Calculated properties

- Nb3Si2 (P4/mbm), Hf_Nb defect (6-fold site), 1 in 18: GGA-PBEsol density of states N(E) averaged over approximately E_F ± 0.4 eV 0.575 states/eV per atom
- Bi2In2Sb2Te9, Mg_Bi defect in a sheet, 1 in 4: r²SCAN (remark: doubtful: it includes the strain energy of another functional's geometry) energy of substitution -0.85 eV
- Ti8CN4 (P-4m2): HSE density of states N(E) averaged over approximately E_F ± 0.4 eV 0.382 states/eV per atom
- SrAgBi (P63mc): GGA-PBEsol a 4.891 angstrom, unit cell dimension c 8.150 angstrom, mass per unit volume 7.955 g/cc, mean nearest-neighbour distance 3.018 angstrom, shortest nearest-neighbor distance 2.888 angstrom
- TaNbN2 (P-6m2): vdW-DF-cx (remark: doubtful: it includes the strain energy of another functional's geometry) ΔE_f -1.59 eV atom⁻¹
- RbBS3 (P21/c), (001) face, 11.2 Å film: r2SCAN+D3(BJ) CBM depth below vacuum 2.62 eV
- Hf3GeCN (P-3m1), O substituting for N, 25% O: HSE density of states N(E) averaged over approximately E_F ± 0.4 eV 0.262 states/eV per atom
- Hf2PtS4Se2 (P3m1), As substituting for Se (next to 3 Hf), 25% As: HSE06+D3(BJ) calculated E_gap (HOMO-LUMO) 0.000 eV